crystal	space group	case	functional	mean density of states in a window of roughly ±0.2 eV centred on EF [states/eV per atom]	avg. Fermi velocity vF [10⁵ m/s]	E_strained − E_unstrained [meV per atom]	axial stress under uniaxial loading (tensile positive) [GPa]
Sc₂InSe (scandium indium selenide)	R3̄m, rhombohedral	uniaxially strained by -1.5% along [112̄0]	DFT-PBEsol	0.542	3.926	1.131	-1.134